Simulation summary

Calculations on a V(Sb) (q = 0) center in Ag2BiK4Sb (No. 38) (calculated in a cell of 32 atoms) with r2SCAN yield an average outward breathing displacement of the defect's nearest neighbours of -0.090 Å and a maximum host-atom displacement of 0.187 Å.
With HSE06, we obtain for the (101) intermetallic V2Pt surface (No. 139) (12.9 Å thick) (remark: doubtful: it includes the strain energy of another functional's geometry) a specific surface energy of 2.54 J/m2.
Calculations on a neutral Se vacancy (site 5 of 7) in Hf3Sn2S3Se7 (P3m1) (45-atom cell, from the pure elements) with r2SCAN+D3(BJ) yield a formation energy of 1.55 eV.
With r2SCAN+D4, we obtain for a neutral C vacancy in a sheet of CBiO3 (40-atom cell) (remark: doubtful) an E_vac − E_F of 5.06 eV.